Calculated properties

compound & symmetry & case & method & magnetic moment [μB per atom] \\
\hline
Lu2Fe2O3Se2 & I4/mmm & - & GGA-PBEsol & 0.69 \\
MnCo$_{2}$Pb & Fm-3m, cubic & +1.5% uniaxial strain along [001] & MS-B86bl & 1.33 \\
VPt$_{2}$S$_{3}$Se$_{3}$ & Cm, monoclinic & on the lattice of SnPt2S3Se3 & DFT-LDA & 0.13 \\
MnRu$_{2}$PtNi$_{4}$ & P4/mmm, tetragonal & on the lattice of MnCo2PtNi4 & PBEsol+SOC & 0.20 \\